Compound, Space group, System, Method, Average electron effective mass [m_e], measured
cinnabar-type HgTe, -, "under biaxial strain of +2% in the (0001) plane, other dimensions fixed", DFT (PBEsol), 0.41, "unstrained HgTe (phase not stated): electron mass = 0.031 m_e (4.4 K, Γ8 band, interband magnetoabsorption)"
SiGeAs₂O, #4, -, DFT (PBEsol), 0.31, -